Calculated properties

## Zr$_3$In/Si(001) metal-semiconductor junction
r²SCAN results
specific interfacial energy: -0.33 J/m2

## TaB/GaN(000-1) metal-semiconductor junction
r²SCAN results
specific interfacial energy: 1.67 J/m2

## HfGe$_2$/ZnO(000-1) metal-semiconductor junction
r²SCAN results
specific interfacial energy: -3.30 J/m2

## NbCr$_2$/Ge(110) metal-semiconductor junction
r²SCAN results
specific interfacial energy: 0.37 J/m2

## Nb$_2$Se$_3$/ZnO(10-10) metal-semiconductor junction
r²SCAN results
specific interfacial energy: 1.16 J/m2

## Er$_3$Si$_5$/CdSe(0001) metal-semiconductor junction
r²SCAN results
specific interfacial energy: -1.14 J/m2

## Ta/AlGaN$_2$(10-10) metal-semiconductor junction
r²SCAN results
specific interfacial energy: 0.44 J/m2

## Y5Si3 on InGaP2(001)
r²SCAN results
specific interfacial energy: -1.18 J/m2

## NiSb on ZnO(000-1)
r²SCAN results
specific interfacial energy: 1.14 J/m2

## NiB/AlP(001) metal-semiconductor junction
r²SCAN results
specific interfacial energy: 0.80 J/m2

## PtSi/GaP(110) metal-semiconductor junction
r²SCAN results
specific interfacial energy: 0.71 J/m2

## La5Si3 on BeTe(001)
r²SCAN results
specific interfacial energy: -1.40 J/m2

## Zr$_3$In/AlAs(001) metal-semiconductor junction
r²SCAN results
specific interfacial energy: 0.09 J/m2

## Ca/InP(001) metal-semiconductor junction
r²SCAN results
specific interfacial energy: -2.88 J/m2

## V$_3$B$_2$/β-Ga$_2$O$_3$(001) metal-semiconductor junction
r²SCAN results
specific interfacial energy: 0.87 J/m2

## LaB$_6$/c-BN(001) metal-semiconductor junction
r²SCAN results
specific interfacial energy: 4.09 J/m2

## Zr on AlN(000-1)
r²SCAN results
specific interfacial energy: 0.15 J/m2

## Nb$_3$Ge/ZnSe(110) metal-semiconductor junction
r²SCAN results
specific interfacial energy: 0.53 J/m2

## HfSi$_2$/Si(001) metal-semiconductor junction, with Ge segregated at the interface
r²SCAN results
specific interfacial energy: 1.07 J/m2

## OsB$_2$/GaAs(110) metal-semiconductor junction
r²SCAN results
specific interfacial energy: 1.51 J/m2

## Sc$_3$Si$_5$/Si(110) metal-semiconductor junction, with P segregated at the interface
r²SCAN results
specific interfacial energy: 0.55 J/m2

## PdSi/Si(110) metal-semiconductor junction, with Se segregated at the interface
r²SCAN results
specific interfacial energy: 0.81 J/m2

## Er$_5$Si$_3$/Si(001) metal-semiconductor junction, with Mo segregated at the interface
r²SCAN results
specific interfacial energy: 0.72 J/m2

## Ni$_3$Si/AlN(000-1) metal-semiconductor junction
r²SCAN results
specific interfacial energy: 2.12 J/m2